DFT results

crystal  functional  remark  result
elementary step c-[BBB]* → BBB* on Ru(0001)  RPBE//rev-vdW-DF2  -  activation energy (E$_a$) relative to the adsorbed reactant state 0.10 eV
the reaction Al(C2H5)3Cl* → Al(C2H5)3* + Cl* on Al/Ir-terminated IrAl(110)  rev-vdW-DF2  this method missed its lab check; a bond is so stretched that an adsorbate may be little more than its pieces  activation energy (E$_a$) relative to the adsorbed reactant state 0.24 eV
Mo(CH$_2$CHCHCH$_2$)(a) → Mo(CH$_2$CHCHCH)(a) + H(a) on the Mo(110) facet  r2SCAN+rVV10//rev-vdW-DF2  the same calculation in rev-vdW-DF2 missed its lab check  activation energy (E$_a$) relative to the adsorbed reactant state 0.76 eV
C2_ads → 2 C$_{ads}$ on HfN(100) (Hf/N-term.)  optB88-vdW//rev-vdW-DF2  the same calculation in rev-vdW-DF2 missed its lab check; the program warned about an electronic state  activation energy (E$_a$) relative to the adsorbed reactant state 3.03 eV
CH$_3$CHCH$_2$* -> CH$_2$CHCH$_2$* + H* on IrSi(011) with Si termination, in the b < a < c setting  optB88-vdW//rev-vdW-DF2  the same calculation in rev-vdW-DF2 missed its lab check  activation energy (E$_a$) relative to the adsorbed reactant state 0.65 eV; apparent activation barrier, referenced to the gas-phase reactant -0.45 eV
cyclo[C(CH$_2$CH$_3$)(O)CHCHCHCH](ads) → CH$_3$CH$_2$C(O)CHCHCHCH(ads) on Ir(111)  optB88-vdW//rev-vdW-DF2  the same calculation in rev-vdW-DF2 missed its lab check  activation energy (E$_a$) relative to the adsorbed reactant state 0.74 eV
SiI$_2$N(CH$_3$)$_2$(a) → SiIN(CH$_3$)$_2$(a) + I(a) on the Si-terminated (10$\bar{1}$2) face of TaSi$_2$  rev-vdW-DF2  this method missed its lab check  activation energy (E$_a$) relative to the adsorbed reactant state 0.29 eV
the reaction COOH* → CO* + OH* on Ni/Si-terminated NiSi(010) (axes b < a < c)  RPBE//rev-vdW-DF2  the saddle is mainly another motion than the bond's breaking  activation energy (E$_a$) relative to the adsorbed reactant state 0.47 eV